Simulation summary

When Ga1 Ru4 Sc3 in P4/mmm is calculated with r2SCAN, the d_NN(Ru–Ga) is 2.63 angstrom and the d_NN(Sc–Ru) is 2.76 angstrom. We ran r2SCAN on Mg6 Ru1 Te2 in P-62m and found that its bare conduction-electron plasma energy E_p is 1.72 eV, its lowest plasmon energy is 13.72 eV, its fraction of incident sunlight absorbed by an opaque specimen is 58 %, its daylight transmittance of a 10 nm film is 25 %, its spectral width of the hyperbolic regime is 0.00 eV and its average interband ε₂ between 800 and 2500 nm is 5.6. When Cs2 Mn1 S4 Ti1 in Fddd is calculated with r2SCAN+rVV10, the formation energy is -1.51 eV/atom. When Hf3 N2 Sc1 in P-3m1 is calculated with r2SCAN, the CIE 1976 lightness is 71, the CIELAB a* is -1, the CIELAB b* is 5 and the C* is 5. When ordered Hf0.5Ti0.5Rh in P4/mmm is calculated with r2SCAN, the formation energy is -0.83 eV/atom. When Cl4 Cu1 Li1 in P2_1/c is calculated with HSE06, the calculated lowest direct bandgap is 1.66 eV and the calculated band gap including spin-orbit coupling is 1.55 eV. We ran r2SCAN on Ca7 Mg3 in C2/m and found that its bare conduction-electron plasma energy E_p is 3.31 eV, its smallest principal Drude plasma energy ħω_p is 2.97 eV, its lowest plasmon energy is 9.12 eV, its plasmonic figure of merit −ε′/ε″ at 633 nm is 1.8, its fraction of incident sunlight absorbed by an opaque specimen is 25 % and its daylight transmittance of a 10 nm film is 58 %. We ran r2SCAN on Pd4 Sc3 Si4 in Immm and found that its shear modulus is 78.3 GPa, its E is 199 GPa, its lateral contraction ratio ν is 0.27, its calculated density is 6.28 g/cc, its B is 147 GPa and its universal anisotropy index A^U is 0.07. We ran r2SCAN on Ru1 Sc3 in Immm and found that its bare conduction-electron plasma energy E_p is 3.56 eV, its smallest principal Drude plasma energy ħω_p is 2.87 eV, its lowest plasmon energy is 8.44 eV, its fraction of incident sunlight absorbed by an opaque specimen is 47 %, its daylight transmittance of a 10 nm film is 25 % and its spectral width of the hyperbolic regime is 0.00 eV. When ordered LaIn1.5Al0.5 in Fmmm is calculated with r2SCAN, the R at λ = 450 nm is 48 %, the R at λ = 550 nm is 54 %, the R at λ = 633 nm is 60 % and the R at λ = 650 nm is 60 %. We ran r2SCAN on Hf2VAl3 in P63/mmc and found that its R at λ = 450 nm is 52 %, its R at λ = 550 nm is 54 %, its R at λ = 633 nm is 55 % and its R at λ = 650 nm is 56 %. We ran r2SCAN on B2 Nb1 Ni4 in Cmmm and found that its resistivity–mean free path product along the worst axis is 8.49 ×10⁻¹⁶ Ω m² and its spin polarization P of the electric current is 1 %. We ran r2SCAN on Y2Fe3Ni in R-3m and found that its CIE 1976 lightness is 79, its CIELAB a* is 1, its CIELAB b* is 3 and its C* is 4. We ran r2SCAN on AgInGeS4 in I-4 and found that its E(VB) − E(VB−1) is 0.14 eV. When Ag4 Sr2 Zn5 in Fmmm is calculated with r2SCAN, the electric field gradient V_zz at Sr is 5.50 ×10²¹ V/m², the (V_xx − V_yy)/V_zz at the Sr site is 0.05, the size of the Sr NMR quadrupolar coupling C_Q is 40.6 MHz, the maximum strontium nuclear quadrupole resonance (NQR) frequency is 6.76 MHz, the electric field gradient V_zz at Ag is -6.46 ×10²¹ V/m² and the (V_xx − V_yy)/V_zz at the Ag site is 0.26. When Ra2LaNbO6 in C2/m is calculated with HSE06, the calculated lowest direct bandgap is 4.52 eV, the calculated band gap including spin-orbit coupling is 4.46 eV and the calculated direct gap E_g,dir with spin-orbit coupling included is 4.52 eV.